compound, system, theory, remark, mean absolute C_Q(¹¹⁵In) (all sites) [MHz], site-averaged magnitude of the ¹¹⁵In NMR quadrupolar coupling C_Q (5 sites with 4 O in the first coordination shell) [MHz], site-averaged magnitude of the ¹¹⁵In NMR quadrupolar coupling C_Q (14 sites with 5 O in the first coordination shell) [MHz], site-averaged magnitude of the ¹¹⁵In NMR quadrupolar coupling C_Q (5 sites with 6 O in the first coordination shell) [MHz]
reduced-density amorphous InGaZnO4 (ρ = 4.75 g cm⁻³), "24 In atoms, undefected host, quenched structure no. 8", LAK on r2SCAN geometries, "such values missed their lab check, which had only other elements; a learned potential made the glass", 185, 193, 189, 164